Calculated properties

When V3Re (Cmmm, No. 65) is calculated with optB88-vdW, the density of states within about 0.4 eV of the Fermi level is 0.876 states/eV per atom.

When Sc6Sn2SiTe3 (C2/m, No. 12) (under an applied pressure of 2 GPa) is calculated with AM05, the density of states within about 0.4 eV of the Fermi level is 0.341 states/eV per atom.

We ran r2SCAN on Pd2CuIn (I4/mmm, No. 139) and found that its density of states within about 0.4 eV of the Fermi level is 0.259 states/eV per atom.

When TiAl2 (P6_3/mmc, No. 194) is calculated with BEEF-vdW (remark: doubtful: the average over energy may be far from the value at the Fermi level itself, and can even change the other way), the density of states within about 0.4 eV of the Fermi level is 0.516 states/eV per atom.

We ran rSCAN on Y2CuLiC (P4/mmm, No. 123) and found that its density of states within about 0.4 eV of the Fermi level is 0.744 states/eV per atom.

When CdGaBiTe2Se2 (C2) is calculated with PBEsol, the density of states within about 0.4 eV of the Fermi level is 0.285 states/eV per atom, the shear modulus (Hill average) is 11.02 GPa, the Young's modulus (Hill average) is 29.87 GPa, the highest zone-centre vibration of the computed cell is 189.2 cm⁻¹, the Poisson's ratio (Hill average) is 0.355 and the longitudinal speed of sound in a polycrystal is 2.653 km/s.

We ran vdW-DF3-opt2 on Si2GeC (C2/m, No. 12) and found that its density of states within about 0.4 eV of the Fermi level is 0.125 states/eV per atom.

We ran r²SCAN+SOC on W3ZrTi2N6 (P4/mmm) (on the lattice of Hf3ZrTi2N6) and found that its density of states within about 0.4 eV of the Fermi level is 0.561 states/eV per atom.

When YPd3Au2 (Cmmm, No. 65) is calculated with r²SCAN+SOC, the density of states within about 0.4 eV of the Fermi level is 0.479 states/eV per atom.

When Sc2MoAlGa2 (C2/m, No. 12) is calculated with optB86b-vdW, the density of states within about 0.4 eV of the Fermi level is 0.716 states/eV per atom.

We ran PBEsol on La2YFe3Si6 (C2/m, No. 12) (shear strain of +1.12% between the [100] and [010] directions) and found that its density of states within about 0.4 eV of the Fermi level is 0.738 states/eV per atom, its energy relative to the unstrained cell is 0.467 meV/atom and its shear stress is 0.778 GPa.

When HfTaGe (P4/nmm, No. 129) is calculated with r²SCAN+SOC, the density of states within about 0.4 eV of the Fermi level is 0.371 states/eV per atom.

We ran PBEsol on Ba4Zn3AgGe4 (I-42m) and found that its density of states within about 0.4 eV of the Fermi level is 0.363 states/eV per atom, its shear modulus (Hill average) is 20.54 GPa, its Young's modulus (Hill average) is 51.05 GPa, its elastic constant C11 is 76.58 GPa, its elastic constant C12 is 3.84 GPa and its elastic constant C13 is 23.86 GPa.

We ran r2SCAN on Ir5Ni (P4/mmm, No. 123) and found that its density of states within about 0.4 eV of the Fermi level is 1.006 states/eV per atom.

When Hf2NbAu (P4/mmm, No. 123) is calculated with LDA (VWN), the density of states within about 0.4 eV of the Fermi level is 1.002 states/eV per atom.

When YNi2SiP (Fmm2, No. 42) is calculated with PBEsol, the density of states within about 0.4 eV of the Fermi level is 0.488 states/eV per atom.

When CoSn4 (Ccce, No. 68) is calculated with AM05, the density of states within about 0.4 eV of the Fermi level is 0.440 states/eV per atom.

We ran vdW-DF-C09 on La2RuAg (P21/m) and found that its density of states within about 0.4 eV of the Fermi level is 0.652 states/eV per atom.

We ran PBEsol on Ru2CoPtNi2Al6 (I4mm) and found that its density of states within about 0.4 eV of the Fermi level is 0.389 states/eV per atom, its spin polarisation near the Fermi level is -0.39 %, its shear modulus (Hill average) is 98.93 GPa, its Young's modulus (Hill average) is 253.4 GPa, its highest zone-centre vibration of the computed cell is 375.5 cm⁻¹ and its largest spin moment on one atom is 0.440 μB.

When IrRh (R-3m, No. 166) is calculated with optB88-vdW, the density of states within about 0.4 eV of the Fermi level is 1.252 states/eV per atom.

When NbV3Ni8 (Immm, No. 71) is calculated with HSE06, the density of states within about 0.4 eV of the Fermi level is 0.364 states/eV per atom.

We ran PBEsol on Cu2HgGeTe2SSe (Cm, No. 8) and found that its density of states within about 0.4 eV of the Fermi level is 0.176 states/eV per atom, its highest zone-centre vibration of the computed cell is 308.7 cm⁻¹ and its energy of mixing from Cu2HgGeS3Se and Cu2HgGeTe3Se in the Cm structure is 24.15 meV/atom.

We ran SG4 on NbZr5C6 (P-3m1) and found that its density of states within about 0.4 eV of the Fermi level is 0.226 states/eV per atom.

When TaPSe (Immm, No. 71) is calculated with vdW-DF-C09, the density of states within about 0.4 eV of the Fermi level is 0.404 states/eV per atom.

When CdB2 (P6/mmm) is calculated with vdW-DF-cx, the density of states within about 0.4 eV of the Fermi level is 0.237 states/eV per atom.

We ran HSE06+D3(BJ) on VMo2TaS8 (Pmm2, No. 25) (shear strain of +4.5% between the [010] and [100] directions) and found that its density of states within about 0.4 eV of the Fermi level is 0.312 states/eV per atom, its energy relative to the unstrained cell is 1.966 meV/atom and its shear stress is 0.745 GPa.

When AuSnSb (F-43m, No. 216) is calculated with r²SCAN+rVV10 (remark: doubtful), the density of states within about 0.4 eV of the Fermi level is 0.311 states/eV per atom.

We ran SOGGA on BaRh2GeAs (Fmm2) and found that its density of states within about 0.4 eV of the Fermi level is 0.490 states/eV per atom.

We ran PBEsol+SOC on Pr2Zr2O5S2 (I4/mmm) and found that its density of states within about 0.4 eV of the Fermi level is 1.034 states/eV per atom, its largest spin moment on one atom is 1.853 μB and its largest orbital moment on one atom, in size is 1.650 μB.

We ran optB88-vdW on Sc2Co (I4/mcm, No. 140) and found that its density of states within about 0.4 eV of the Fermi level is 1.193 states/eV per atom.

When Mn2C (I4/mcm, No. 140) is calculated with LDA, the density of states within about 0.4 eV of the Fermi level is 1.368 states/eV per atom, the spin polarisation near the Fermi level is 5.88 % and the largest spin moment on one atom is 0.335 μB.

We ran HSE12s on VZr2S6 (P-31m, No. 162) (remark: doubtful: the run may have ended in a false, metastable or unconverged electronic or spin state) and found that its density of states within about 0.4 eV of the Fermi level is 0.332 states/eV per atom, its spin polarisation near the Fermi level is 54.81 % and its largest spin moment on one atom is 1.680 μB.